{"formula": "α-cristobalite SiO2(101) surface with 4.9 Cl atoms per nm²", "case": "reaction Cl* + HfCp(NMe2)3 → NMe2* + Hf(C5H5)Cl(NMe2)2 (HfCp(NMe2)3 = (cyclopentadienyl)tris(dimethylamido)hafnium), 1.63 nm² cell", "xc": "r2SCAN+rVV10", "Bader charge on the reacting Si atom in the transition state [e]": 3.27, "Bader charge on the reacting N atom in the transition state [e]": -1.23}